Calculated properties

LDA predicts that ordered GaP₀.₈As₀.₂ (R3m, No. 160) has a calculated band gap of 1.2 eV. As measured, GaP0.8As0.2 (alloy, F-43m) has a band gap of 2.06 eV (polycrystal, indirect, photovoltaic and luminescence).
r2SCAN+SOC predicts that CdGa₄P₄Se (R3m, No. 160) (ε_[0001] = -0.5%, uniaxial) has a calculated band gap of 1.6 eV.